First-principles data

rev-vdW-DF2//r2SCAN+rVV10 gives the reaction O-H* + ZnEt2 → O-ZnEt* + C2H6 (ZnEt2 = diethylzinc) at a full inhibitor layer of aniline (bound by aniline + OH* → C6H6N* + H2O; 4.2 per nm²) on a-HfO₂ (6.7 OH/nm²) (lateral cell area: 1.19 nm²) (remark: not checked against measurements; one patch of a glass that a learned potential made) a transition-state energy (relative to the separated reactants) of 0.92 eV, an activation barrier (from the adsorbed state) of 1.39 eV, a shift of the transition-state energy by the inhibitor (inhibited less uninhibited surface, each at its best site) of 1.10 eV, a reaction energy (from the separated reactants to the adsorbed products) of -0.87 eV and a reaction energy (from the separated reactants to the separated products) of -1.04 eV.